{"formula": "(11-20)-oriented trigonal CdZn3O4 surface", "sg": "P3m1", "case": "8.4 Å film", "xc": "SevenNet-l3i5+D3(BJ) (machine-learned potential)", "surface energy γ [J/m²]": 0.98}
{"formula": "(110)-oriented CsCl-type MgLa surface", "case": "14.0 Å film", "xc": "PBE", "nearest-neighbor distance averaged over all atoms [Å]": 3.390, "film thickness t from the outermost nuclear positions [Å]": 11.14, "minimum nearest-neighbour distance [Å]": 3.347}
{"formula": "(11-20)-oriented trigonal Ga3AlN4 surface", "sg": "P3m1", "case": "8.0 Å film", "xc": "WC", "E_vac − E_CBM [eV]": 3.99}
{"formula": "HfTiSi4", "sg": "F222", "xc": "PET-MAD-S 1.6 (machine-learned potential)", "G_VRH [GPa]": 94.79, "Hill Young's modulus EH [GPa]": 229.9}